Computed values

HSE06 run on Cs2KGaF6 (Fm-3m) finished: calculated E_gap = 8.50 eV
r2SCAN+rVV10 run on potassium silver bromide KAgBr3 (C2/m) finished: calculated E_gap = 0.00 eV
HSE06 run on InAlSb2 (I-42d) finished: calculated E_gap = 1.24 eV
HSE06 run on barium bismuth fluoride BaBiF6 (R-3) finished: calculated E_gap = 1.38 eV
r2SCAN+D4 run on (P3N3Br6)(Br2) (P1) finished: calculated E_gap = 2.74 eV
HSE06 run on copper tantalum niobium selenide Cu2TaNbSe4 (P3m1) finished: calculated E_gap = 0.24 eV
r2SCAN run on potassium hexafluoroiodate(V) (R-3) finished: calculated E_gap = 4.22 eV
HSE06 run on antimony(V) chloride (P6_3/mmc) finished: calculated E_gap = 2.65 eV
DD-r2SCANH with spin-orbit coupling run on tetragonal scheelite bismuth orthovanadate finished: calculated E_gap = 3.34 eV
r2SCAN+rVV10 run on thallium indium chloride Tl3InCl6 (Fm-3m) finished: calculated E_gap = 2.59 eV
PBE run on Zr-Ti-W compound ZrTi2W2 (I4/mmm) finished: calculated E_gap = 0.00 eV
HSE06 run on indium rhenium oxide InReO4 (I4_1/a) finished: calculated E_gap = 2.59 eV